Computed values

Ti2GeSi3 [Amm2] | DFT (r2SCAN) | bulk modulus 130 GPa
CoNiGa2 [Fm-3m] | DFT (r2SCAN) | bulk modulus 172 GPa
Ta6TlSe8 [No. 174] | DFT (r2SCAN) | bulk modulus 90 GPa
Ti2CaO5 [No. 62] | DFT (r2SCAN) | bulk modulus 99 GPa
VCdAgO4 [No. 62] | DFT (r2SCAN) | bulk modulus 105 GPa
Al7ScN8 [No. 8] | DFT (r2SCAN) | bulk modulus 199 GPa
Nb4Sr5O15 [No. 165] | DFT (r2SCAN) | bulk modulus 132 GPa
Au2Y [No. 139] | DFT (r2SCAN) | bulk modulus 108 GPa